Simulation summary

Formula; Symmetry; System; Functional; Remark; Result; observed
Br6LaRb3; C2/m; -; DFT (PBEsol); -; formation enthalpy -1.98 eV atom⁻¹; -
MgRu2Ti; P4/mmm; -; DFT (PBEsol); -; bulk modulus B 164 GPa; -
normal spinel Al2MgO4; -; (110) biaxial strain, ε = -3%; PET-OMAD-S (machine-learned potential); -; "E_strain 20.94 meV per atom; mean in-plane normal stress in the tension-positive convention -12.05 GPa"; -
LiNbO3-type MgTiO3; R3c; +2% biaxial strain in the (10-10) plane; optPBE-vdW; -; computed electronic band gap 3.33 eV; unstrained MgTiO3 (geikielite, R-3): band gap = 3.7 eV
Hg2SnPbAs4; I-42m; -; DFT (PBEsol); -; bulk modulus B 53 GPa; -
Mo2CuRh; P4/mmm; on the lattice of Mo2IrRh; DFT (r2SCAN); -; "⟨dNN⟩ 2.741 Å; average Cu-site bond length (12 nearest neighbors) 2.744 Å"; -
Ir2SbAsSe2; P21; -; DFT (r2SCAN); -; "hole effective mass (harmonic mean over directions) 0.434 m_e; highest zone-center phonon frequency of the computed cell 260.8 cm⁻¹; enthalpy of mixing ΔH_mix from the P213 end members IrSbSe and IrAsSe 30.36 meV per atom"; -
N2O3Si3; Cmcm; -; DFT (r2SCAN); doubtful: it relaxed to a cell whose proportions differ from the given one's by over 8%; "polycrystalline shear wave velocity 5.963 km s⁻¹; θD^el 945.5 K"; -
GeMg2Se6Sn; R3; -; rMS-RPBEl; -; formation enthalpy -0.52 eV atom⁻¹; -
Hg2S3Se3Zn4; P3m1; uniaxial [0001] strain of +2%; PET-OMAD-S (machine-learned potential); -; "E_strain 2.595 meV per atom; applied uniaxial stress (σ > 0 for tension) 1.831 GPa"; -
KCu3SSe; P3m1; -; HSE03; -; cell volume per atom 26.0 Å³/atom; -
CdHgSe4Zn2; P-42m; at the lattice parameters of CdHgZn2S4; hybrid DFT (HSE06); -; "⟨dNN⟩ 2.412 Å; average Se-site bond length (4 nearest neighbors) 2.454 Å"; -
La2N3Zr; P-3m1; -; BLYP; -; formation enthalpy -1.45 eV atom⁻¹; -
CaIr2Ti2; I4/mmm; external pressure of 5 GPa; hybrid DFT (HSE06); -; cell volume per atom 18.6 Å³/atom; -
Si4TaV; Cm; -; PET-MAD-S 1.6 (machine-learned potential); -; cell volume per atom 15.1 Å³/atom; -
TaNb2Mo3; P4/mmm; -; DFT (r2SCAN); -; ρ × λ parallel to the c axis 7.902 10⁻¹⁶ Ω m²; -